DFT results

| Crystal | Space group | Case | Functional | Direction-averaged surface stress (tensile positive) [N/m] |
|---|---|---|---|---|
| hexagonal La16Al13 (10-10) surface | P-62m | Al termination above 2 La | r²SCAN | 1.0 |
| CaBe2Ge2-type HoIr2Si2 (101) surface | - | half a layer of Ho termination above IrSi | r²SCAN | 2.3 |